Computed values

Q: What does GGA-PBEsol give for Au2Cu2SnBi (Cmcm) (remark: doubtful)?
A: The energy relative to the I4mm order is 0.898 meV/atom.

Q: What does HSE give for Rb2I3BrF2 (Pmm2)?
A: The energy relative to the I4mm order is -5.306 meV/atom.

Task: estimate the SevenNet-l3i5 (machine-learned potential) result for Ti3VMo4Pd4 (Amm2).
Answer: energy relative to the I4mm order 1.348 meV/atom

Task: estimate the PET-MAD-S 1.6 (machine-learned potential) result for Hf4Ag3PdCu4 (Pmm2).
Answer: energy relative to the I4mm order -1.670 meV/atom

Q: What does vdW-DF2 give for Nb3MoAl4 (Amm2) (remark: doubtful: it includes the strain energy of another functional's geometry)?
A: The energy relative to the I4mm order is -2.461 meV/atom.

Task: estimate the GGA-PBEsol result for KRb3Li4Te4 (P-1).
Answer: energy relative to the I4mm order -0.265 meV/atom

Q: What does HSE give for Nb4Ru4CN3 (Amm2) (remark: doubtful: it includes the strain energy of another functional's geometry)?
A: The energy relative to the I4mm order is -3.808 meV/atom.

Q: What does HISS give for GdCoPbSi2 (C2) (remark: doubtful: it includes the strain energy of another functional's geometry)?
A: The energy relative to the I4mm order is -5.102 meV/atom.

Q: What does PET-OMat-S (machine-learned potential) give for Hf3ScGe4Sb4 (Pmm2)?
A: The energy relative to the I4mm order is 1.312 meV/atom.

Q: What does HSE give for Nb3VCr2Co2 (Pmm2) (remark: doubtful: it includes the strain energy of another functional's geometry)?
A: The energy relative to the I4mm order is -28.57 meV/atom.

Q: What does SG4 give for Pt2Ni2AgRu3 (Pmm2) (remark: doubtful: it includes the strain energy of another functional's geometry)?
A: The energy relative to the I4mm order is -64.26 meV/atom.

Task: estimate the r²SCAN result for BaSrMgS2I2 (Cmmm).
Answer: energy relative to the I4mm order 0.174 meV/atom

Q: What does PBEsol+D3 give for K4Ca4AsP3 (P-1) (remark: doubtful: it includes the strain energy of another functional's geometry)?
A: The energy relative to the I4mm order is -0.094 meV/atom.

Task: estimate the r²SCAN result for MgCo2AsP (Cm) (remark: doubtful: the cells may be in different spin or electronic states, so their differences needn't come from the stated change).
Answer: energy relative to the I4mm order -4.518 meV/atom

Task: estimate the PET-OMAD-S (machine-learned potential) result for TaV3Pd4 (P-1) (remark: doubtful).
Answer: energy relative to the I4mm order -9.205 meV/atom

Task: estimate the HSE12s result for Ti4NbW3Cu4 (Pmm2) (remark: doubtful: it includes the strain energy of another functional's geometry).
Answer: energy relative to the I4mm order 1.862 meV/atom